Q: What does r2SCAN give for a platinum dopant on an aluminum site (PtAl) in α-aluminum(III) oxide (in the q = +1 charge state) (remark: such values missed their lab check, which had only other elements)?
A: The initial-state shift in Al 2p core-electron binding energy (ΔCEBE) from its perfect-crystal value, for a single atom 2.7 Å from the defect center is 0.82 eV, the initial-state Al 2p core-level shift (CLS) in binding energy vs. pristine bulk, mean over 3 atoms 2.9 Å from the defect centre is 0.47 eV and the initial-state Al 2p core-level shift (CLS) in binding energy vs. pristine bulk, mean over 2 atoms 3.3 Å from the defect centre is 0.30 eV.

Q: What does B3LYP-D4/C-PCM give for the fourth transition state in the aqueous cleavage of the Si-O bond of Si(NH2)(OH)2-OSiH3 (a cluster model of silicon oxynitride) by HF (3 further explicit waters, etchant at 1 mol/L, associative path; at this point: Si-O breaks)?
A: The silicon–oxygen separation along the bond to the leaving group is 2.259 Å and the absolute value of the imaginary frequency is 78 cm⁻¹.

Q: What does r2SCAN-D4//ωB97X-D3(BJ) give for the Ge(NH2) + H⁺ + 2e⁻ channel in the electron ionization of gas-phase GeH(NH2) (remark: not checked against measurements)?
A: The thermochemical threshold at 0 K is 16.46 eV.

Q: What does r2SCAN + spin-orbit coupling give for ZrAu3 [Pmmn] (with the a axis shorter than b) (remark: not checked against measurements)?
A: The G/A (ballistic) across (001) is 0.372 ×10¹⁵ S/m², the G/A (ballistic) across (100) is 0.426 ×10¹⁵ S/m², the G/A (ballistic) across (010) is 0.632 ×10¹⁵ S/m², the G/A (ballistic) across (110) is 0.503 ×10¹⁵ S/m², the G/A (ballistic) across (101) is 0.431 ×10¹⁵ S/m² and the G/A (ballistic) across (011) is 0.515 ×10¹⁵ S/m².